{"compound": "OH-terminated amorphous SiO2 (4.1 OH nm⁻²)", "system": "band of the N-C stretch of CH2 bonded to C and N (mixed with the N-C stretch of CH3 bonded to N; one mode per cell) at the reacting site before the step O-H* + (O)2Hf(NEtMe)2* → (O)3Hf(NEtMe)* + HNEtMe (earlier: Hf(NEtMe)4 binds at O-H and loses NEtMe as HNEtMe, then the grafted group loses NEtMe as HNEtMe to another O-H), 1.5 nm² per periodic cell", "method": "PBEsol", "remark": "not checked against measurements; one small patch, and a learned potential made the glass", "infrared intensity (per cell, field normal to the surface) [km/mol]": 0.5}